Crystal & System & Functional & Remark & Result \\
\hline
amorphous Ga-Zn-O with Ga:Zn = 1:5 & O atom (neighbours Zn at 1.94 Å (which has 4 O), Zn at 1.97 Å (4 O), Zn at 2.03 Å (4 O), Zn at 2.07 Å (5 O)), defect-free, quenched sample 4, 1 eV broadening, energy scale calibrated to ZnO's measured peak & r2SCAN with a full core hole & not checked against measurements; a learned potential made the glass & peak absorption cross section at the oxygen K edge (1st peak out of 3) 1.05 Mb; X-ray absorption cross-section σ at the 2nd of 3 O K-edge peaks 1.06 Mb; O K-edge XANES peak cross-section (peak 3 of 3) 0.39 Mb \\
amorphous mixed oxide of indium, gallium and zinc in the atomic proportions 2:1:3 & O atom (neighbours Ga at 1.84 Å (which has 4 O), In at 2.13 Å (5 O), In at 2.15 Å (5 O); 2.36 Å from the defect) at an O vacancy (charge 0; the missing O was bonded to 1 In, 1 Ga and 2 Zn; nearest metals Zn at 1.6 Å, Zn at 1.6 Å, In at 2.0 Å, Ga at 2.3 Å and Zn at 3.3 Å), 1 eV broadening, energy scale calibrated to ZnO's measured peak & r2SCAN with half a core hole & not checked against measurements; a learned potential made the glass & peak absorption cross section at the oxygen K edge (1st peak out of 4) 0.75 Mb; X-ray absorption cross-section σ at the 2nd of 4 O K-edge peaks 1.02 Mb; O K-edge XANES peak cross-section (peak 3 of 4) 0.94 Mb; O K-edge XAS intensity at the top of peak 4 of 4 (as a cross section) 0.88 Mb \\
amorphous Ga-Zn-O with Ga:Zn = 1:1 & O atom (neighbours Ga at 1.84 Å (which has 5 O), Ga at 1.88 Å (4 O), Zn at 1.96 Å (4 O)), defect-free, quenched sample 3, 1 eV broadening, energy scale calibrated to ZnO's measured peak & LAK with a full core hole on r2SCAN geometries & not checked against measurements; a learned potential made the glass & peak absorption cross section at the oxygen K edge (1st peak out of 4) 0.68 Mb; X-ray absorption cross-section σ at the 2nd of 4 O K-edge peaks 0.91 Mb; O K-edge XANES peak cross-section (peak 3 of 4) 0.73 Mb; O K-edge XAS intensity at the top of peak 4 of 4 (as a cross section) 0.36 Mb \\
amorphous In-Zn-O with In:Zn = 1:2 & mean spectrum of 8 random O atoms, defect-free, quenched sample 7, 1 eV broadening, energy scale calibrated to ZnO's measured peak & r2SCAN with a full core hole & not checked against measurements; a learned potential made the glass & peak absorption cross section at the oxygen K edge (1st peak out of 2) 0.92 Mb; X-ray absorption cross-section σ at the 2nd of 2 O K-edge peaks 0.79 Mb \\
amorphous mixed oxide of indium, gallium and zinc in the atomic proportions 5:1:6 & O atom (neighbours In at 2.08 Å (which has 5 O), In at 2.17 Å (5 O), In at 2.18 Å (5 O), In at 2.32 Å (6 O)), defect-free, quenched sample 6, 1 eV broadening, energy scale calibrated to ZnO's measured peak & LAK with a full core hole on r2SCAN geometries & not checked against measurements; a learned potential made the glass & peak absorption cross section at the oxygen K edge (1st peak out of 3) 1.04 Mb; X-ray absorption cross-section σ at the 2nd of 3 O K-edge peaks 0.69 Mb; O K-edge XANES peak cross-section (peak 3 of 3) 0.66 Mb \\
a-InGaZnO$_{4}$ at a low density of 5.24 g/cm³ & O atom (neighbours Zn at 2.00 Å (which has 4 O), In at 2.05 Å (5 O), In at 2.14 Å (5 O), Zn at 2.18 Å (4 O)), defect-free, quenched sample 8, 1 eV broadening, energy scale calibrated to ZnO's measured peak & LAK with a full core hole on r2SCAN geometries & not checked against measurements; a learned potential made the glass & peak absorption cross section at the oxygen K edge (1st peak out of 3) 0.89 Mb; X-ray absorption cross-section σ at the 2nd of 3 O K-edge peaks 0.85 Mb; O K-edge XANES peak cross-section (peak 3 of 3) 0.35 Mb \\
amorphous In-Zn-O with In:Zn = 1:3 & O atom (neighbours Zn at 1.91 Å (which has 3 O), In at 2.11 Å (6 O), Zn at 2.13 Å (4 O), Zn at 2.18 Å (4 O); 2.73 Å from the defect) at an O vacancy (charge +2; the missing O was bonded to 4 Zn; nearest metals Zn at 1.5 Å, Zn at 1.9 Å, Zn at 2.8 Å, Zn at 2.9 Å and Zn at 3.0 Å), 1 eV broadening, energy scale calibrated to ZnO's measured peak & r2SCAN with a full core hole & not checked against measurements; a learned potential made the glass; includes a lasting rearrangement of the glass & peak absorption cross section at the oxygen K edge (1st peak out of 2) 1.11 Mb; X-ray absorption cross-section σ at the 2nd of 2 O K-edge peaks 0.39 Mb \\
amorphous In-Ga-O with In:Ga = 2:1 & O atom (neighbours Ga at 2.02 Å (which has 5 O), Ga at 2.02 Å (5 O), In at 2.11 Å (5 O), In at 2.36 Å (6 O); 3.03 Å from the defect) at an O vacancy (charge 0; the missing O was bonded to 2 In and 2 Ga; nearest metals In at 1.8 Å, Ga at 1.8 Å, In at 2.1 Å, Ga at 2.3 Å and Ga at 3.7 Å), 1 eV broadening, energy scale calibrated to ZnO's measured peak & r2SCAN with half a core hole & not checked against measurements; a learned potential made the glass & peak absorption cross section at the oxygen K edge (1st peak out of 3) 0.96 Mb; X-ray absorption cross-section σ at the 2nd of 3 O K-edge peaks 0.85 Mb; O K-edge XANES peak cross-section (peak 3 of 3) 0.96 Mb \\
amorphous In-Ga-O with In:Ga = 3:1 & O atom (neighbours Ga at 1.91 Å (which has 4 O), Ga at 2.06 Å (5 O), In at 2.24 Å (6 O), In at 2.30 Å (5 O); 2.44 Å from the defect) at an O vacancy (charge 0; the missing O was bonded to 2 In and 1 Ga; nearest metals In at 1.9 Å, In at 2.1 Å, Ga at 2.1 Å, In at 3.4 Å and In at 3.5 Å), 1 eV broadening, energy scale calibrated to ZnO's measured peak & r2SCAN with a full core hole & not checked against measurements; a learned potential made the glass; it may ionize in a larger cell & peak absorption cross section at the oxygen K edge (1st peak out of 5) 0.74 Mb; X-ray absorption cross-section σ at the 2nd of 5 O K-edge peaks 0.87 Mb; O K-edge XANES peak cross-section (peak 3 of 5) 0.91 Mb; O K-edge XAS intensity at the top of peak 4 of 5 (as a cross section) 0.42 Mb; O K-edge XAS intensity at the top of peak 5 of 5 (as a cross section) 0.37 Mb \\
amorphous In-Ga-Zn oxide (In:Ga:Zn = 3:2:1) & O atom (neighbours Ga at 1.88 Å (which has 4 O), In at 2.09 Å (6 O), In at 2.28 Å (5 O)), defect-free, quenched sample 5, 1 eV broadening, energy scale calibrated to ZnO's measured peak & LAK with a full core hole on r2SCAN geometries & not checked against measurements; a learned potential made the glass & peak absorption cross section at the oxygen K edge (1st peak out of 2) 1.17 Mb; X-ray absorption cross-section σ at the 2nd of 2 O K-edge peaks 0.73 Mb \\
amorphous Ga2O3 & O atom (neighbours Ga at 1.83 Å (which has 4 O), Ga at 1.89 Å (5 O), Ga at 2.14 Å (5 O); 1.59 Å from the defect) at an O vacancy (charge +2; the missing O was bonded to 3 Ga; nearest metals Ga at 1.4 Å, Ga at 2.0 Å, Ga at 2.3 Å, Ga at 2.7 Å and Ga at 3.3 Å), 1 eV broadening, energy scale calibrated to ZnO's measured peak & r2SCAN with a full core hole & not checked against measurements; a learned potential made the glass & peak absorption cross section at the oxygen K edge (1st peak out of 4) 0.92 Mb; X-ray absorption cross-section σ at the 2nd of 4 O K-edge peaks 0.98 Mb; O K-edge XANES peak cross-section (peak 3 of 4) 0.60 Mb; O K-edge XAS intensity at the top of peak 4 of 4 (as a cross section) 0.45 Mb \\
amorphous mixed oxide of indium, gallium and zinc in the atomic proportions 3:1:1 & O atom (neighbours Ga at 1.89 Å (which has 4 O), Zn at 2.03 Å (4 O), In at 2.23 Å (5 O), In at 2.39 Å (6 O)), defect-free, quenched sample 5, 1 eV broadening, energy scale calibrated to ZnO's measured peak & LAK with a full core hole on r2SCAN geometries & not checked against measurements; a learned potential made the glass & peak absorption cross section at the oxygen K edge (1st peak out of 4) 0.89 Mb; X-ray absorption cross-section σ at the 2nd of 4 O K-edge peaks 0.90 Mb; O K-edge XANES peak cross-section (peak 3 of 4) 0.77 Mb; O K-edge XAS intensity at the top of peak 4 of 4 (as a cross section) 0.55 Mb \\